Simulation summary

| Crystal | System | Functional | Remark | Result |
|---|---|---|---|---|
| Si(110) covered with hydrogen except at the reacting site | band of the umbrella of SiH3 bonded to Si (one mode per cell) at the reacting site after the step SiH3Cl(g) → SiH3* + Cl* (at two bonded surface atoms (bare Si and bare Si)), 1.3 nm² supercell | r2SCAN+rVV10 | the product may have lower forms | harmonic frequency ω 864 cm^-1; harmonic frequency ω of the deuterated analog (D for H) 640 cm^-1 |
| amorphous SiO$_2$ surface with 4.1 OH groups per nm² | band of the umbrella of CH3 bonded to C (2 modes per cell) at the reacting site after the step O-H* + O-Hf(NEtMe)3* → (O)2Hf(NEtMe)2* + HNEtMe (earlier: Hf(NEtMe)4 binds at O-H and loses NEtMe as HNEtMe), 1.5 nm² supercell | r2SCAN+rVV10 | such values missed their lab check in r2SCAN+rVV10; one small patch, and a learned potential made the glass; the product may have lower forms | harmonic vibrational frequency (intensity-weighted average) 1389 cm^-1 |